First-principles data

Compound  Functional  Remark  Result
InBr(010) [Cmcm] on a GeO2(100) [P42/mnm] substrate  r2SCAN+rVV10  -  work of separation 0.35 J/m²; shortest distance across 3.04 Å; interface dipole -1.38 eV
ZnSiAs2(101) [I-42d] grown on CuInS2(101) [I-42d], lattice match 2  r2SCAN+rVV10  this method missed its lab check  valence offset (film less substrate) 0.07 eV; conduction offset (film less substrate) 1.04 eV